When Li2MgGeS4 (space group P-42m) is calculated with HSE06, the calculated direct band gap is 4.45 eV.
When AgS2 (space group Pnnm) is calculated with r²SCAN, from the optical spectrum, the ħω_p (Drude) is 4.80 eV.